trigonal RbMgPuBr6 (P-31c); r2SCAN+rVV10 shifted to the HSE06 gap; refractive index at 589 nm (across c) 1.71; refractive index at 589 nm (along c) 1.68
rhombohedral Mg4Ni3Rh (R-3m); r²SCAN; mean Bader basin volume (Mg) 5.3 Å³; mean Bader basin volume (Ni) 21.2 Å³; mean Bader basin volume (Rh) 26.5 Å³
tetragonal Rb2K2OI2 (I4/mmm); r2SCAN+rVV10; electron mass (in the ab plane) 0.35 m_e; electron mass (along c) 0.38 m_e
triclinic CsRe3O6F10 (P-1); r²SCAN; volume 17 Å³/atom
C13H12ClNO2 (P-1); HSE06; computed band gap 3.8 eV
hexagonal Hf10Ga3Sb3 (P-62m); r²SCAN; colour CIELAB (L*) 77; colour CIELAB (a*) 1; colour CIELAB (b*) 0.00; colour CIELAB (C*) 1
RhPt12Cu3 (P4/mmm); r²SCAN; formation energy -0.1 eV/atom
Rh2Ta9S6 (P-62m); r²SCAN (remark: metallic, and in good metals electrons carry most of the heat); bulk over shear modulus 2.61; longitudinal sound speed 4.41 km/s; transverse sound speed 2.22 km/s; mean sound speed 2.49 km/s; Debye temperature 280 K; minimum lattice thermal conductivity 0.70 W/(m K)
orthorhombic CaAg2TeS4 (Imma); r²SCAN; states at the Fermi level 0.052 per eV per atom
orthorhombic TaZnGa (Amm2); r²SCAN; permittivity at 633 nm (ε1) 5.2; permittivity at 633 nm (ε2) 24
tetragonal SrMg30ZnO32 (P4/mmm); r²SCAN; mean Bader charge (Sr) 1.46 e; mean Bader charge (Mg) 1.74 e; mean Bader charge (Zn) 1.30 e; mean Bader charge (O) -1.72 e
monoclinic Ga6GeTe10 (C2); r2SCAN+rVV10; mean electron effective mass 0.44 m_e
tetragonal La2Pd4InGe3 (P-4m2); r²SCAN; unscreened plasma energy of free electrons 4.38 eV; least unscreened plasma energy over polarisations 3.46 eV; lowest plasmon 12.83 eV; plasmonic quality −ε1/ε2 at 633 nm 0.21; sunlight absorbed by an opaque piece 40 %; daylight through a 10 nm film 36 %
tetragonal Sr2Ag3ZnGe4 (P-4m2); r²SCAN; mean Bader basin volume (Sr) 19.2 Å³; mean Bader basin volume (Ag) 22.2 Å³; mean Bader basin volume (Zn) 17.0 Å³; mean Bader basin volume (Ge) 23.0 Å³
monoclinic La4PtTe2S (P2/m); r2SCAN+rVV10; shear modulus 28.9 GPa; Young's modulus 75.5 GPa; Poisson ratio 0.31; density 7.12 g/cm³; hydrostatic bulk modulus 64.4 GPa; universal anisotropy index 0.84
MgOs2O6 (P42/mnm); HSE06; computed least direct gap 1.54 eV